Computed values

We ran r2SCAN on neutral H at an interstitial site (H_i) in CaCuW2O8 (P-1) (36-atom cell) and found that its largest host-atom relaxation distance is 0.247 Å. When a neutral B-on-Ga antisite defect (B_Ga) in GaAlBP3 (P3m1) (54-atom cell) is calculated with HSE06, the average nearest-neighbor outward relaxation at the defect site is -0.277 Å and the largest host-atom relaxation distance is 0.292 Å.